First-principles data

HSE06 hybrid DFT run on (010)-oriented Zn₃CdSe₄ surface (space group Amm2, #38), outermost layer Se, subsurface 2 Zn, from the bulk band edges finished: ionization potential = 6.21 eV
r2SCAN with HSE06 band edges run on Ca₄SiN₄ (space group P2₁/c, #14), O_N center, 4e site at (0.09, 0.75, 0.51), most favorable growth conditions for the defect (remark: further charges may be stable) finished: formation energy with Fermi level in mid gap = 0.03 eV
r2SCAN meta-GGA run on (101)-oriented ZnBeSi₂P₄ surface (space group I-4, #82), outermost layer a half-occupied layer of Zn, subsurface P finished: work function = 4.84 eV
PBE0 run on ZnGaInO₄ (space group P2/m, #10), v_Ga–N_O center, ordered alloy structure (remark: the host may rearrange around N_O–v_Ga(0)) finished: transition level above valence band (0/-3) = 3.22 eV
r2SCAN+U run on CoMn(PO4)2 (space group P21/m), (10-1) surface, ending in 2 O over O finished: outer atoms move out from slab middle (O) = -0.07 Å
r2SCAN+rVV10 with HSE06 band edges run on CdMg₂SeS₂ (space group Cmc2₁, #36), Al_Mg center, in the growth regime where the defect forms most readily finished: formation energy with Fermi level in mid gap = -0.60 eV
HSE06 hybrid DFT run on W₂BaTeO₉ (space group P2₁, #4), v_Te center finished: transition level above valence band (+1/0) = 1.35 eV, transition level below conduction band (+1/0) = 3.26 eV, transition level above valence band (0/-2) = 2.19 eV, transition level below conduction band (0/-2) = 2.42 eV, transition level above valence band (-2/-4) = 2.50 eV, transition level below conduction band (-2/-4) = 2.11 eV
r2SCAN+rVV10 run on (01-12)-oriented GaCuTe₂ surface (space group R3m, #160), outermost layer Cu, subsurface Ga finished: work function = 4.38 eV
r2SCAN+U run on (111)-oriented MoNaRb₂F₆ surface (space group Fm-3m, #225), outermost layer a half-occupied layer of Na, subsurface RbF₃, from the bulk band edges finished: ionization potential = 3.87 eV
r2SCAN meta-GGA run on (112)-oriented Pt₂DyGe₂ surface (space group P4/nmm, #129), outermost layer PtGe, subsurface Dy₂Pt₂Ge₂ finished: outer atoms move out from slab middle (Ge) = 0.01 Å, outer atoms move out from slab middle (Pt) = -0.38 Å
r2SCAN with HSE06 band edges run on CuBSe₂ (space group Pna2₁, #33), Pm_Cu center, in the growth regime where the defect forms most readily finished: formation energy with Fermi level in mid gap = 5.18 eV
HSE06 hybrid DFT run on (001)-oriented KBrO₄ surface (space group Pnma, #62), outermost layer O, subsurface O and K, from the bulk band edges finished: electron affinity = 3.58 eV
r2SCAN with HSE06 band edges run on GaInO₃ (space group R-3, #148), Mg_In center finished: unpaired electrons (charge +1) = 0.00, unpaired electrons (charge 0) = 1, unpaired electrons (charge -1) = 0.00
HSE06 hybrid DFT run on ferroelectric orthorhombic HfO₂, Zr_Hf–Y_Hf center (remark: the host may rearrange around Y_Hf(+1)) finished: binding energy (positive if they attract) (Y_Hf(+1) + Zr_Hf(0) → Y_Hf–Zr_Hf(+1)) = 0.02 eV
r2SCAN with HSE06 band edges run on Al2Sn(BO3)2F2 (space group I41/amd), S on F's site finished: emission width at 300 K (electron capture at charge 0) = 0.67 eV
HSE06 hybrid DFT run on Cd4SeS3 (space group R3m), F on Se's site finished: transition level above valence band (+1/0) = 1.69 eV, transition level below conduction band (+1/0) = 0.02 eV
HSE06 hybrid DFT run on monoclinic ZrO2 (space group P21/c), Cl on O's site next to F on O's site finished: net spin moment (charge +4) = 0 μB, net spin moment (charge +2) = 0 μB, net spin moment (charge +1) = 1 μB, net spin moment (charge 0) = 0 μB, net spin moment (charge -2) = 0 μB
r2SCAN meta-GGA run on (201)-oriented InNi₂Zr₂ surface (space group P4/mbm, #127), outermost layer Ni, subsurface Zr finished: outer atoms move out from slab middle (Ni) = -0.27 Å
r2SCAN meta-GGA run on (110)-oriented CsBC₃BrF₉ surface (space group P2₁3, #198), outermost layer F (out of CF), subsurface a half-occupied layer of F, a half-occupied layer of F, a half-occupied layer of F, F, C (out of CF) and C, from the bulk band edges finished: electron affinity = 1.26 eV
r2SCAN with HSE06 band edges run on LaBiO4 (space group C2/c), interstitial La, in equilibrium with the phases into which the crystal would decompose (remark: further charges may be stable) finished: formation energy with Fermi level in mid gap = 3.08 eV
r2SCAN with HSE06 band edges run on Sn₂Ba₃ (space group P4₃2₁2, #96), v_Sn center, in the growth regime where the defect forms most readily finished: formation energy with Fermi level in mid gap = 1.38 eV
r2SCAN with HSE06 band edges run on RhSbSe (space group P2₁3, #198), P_Se center, in the growth regime where the defect forms most readily finished: formation energy with Fermi level at valence band top (charge 0) = 1.24 eV, formation energy with Fermi level at valence band top (charge -1) = 1.25 eV
r2SCAN meta-GGA run on CuAu-ordered GaAlAs2 (space group P-4m2), (112) surface, ending in GaAlAs2 over GaAlAs2, from the bulk band edges finished: electron affinity = 3.91 eV
r2SCAN meta-GGA run on (0001)-oriented Zr₆CN surface (space group P-31c, #163), outermost layer 3 Zr, subsurface C finished: work function = 4.21 eV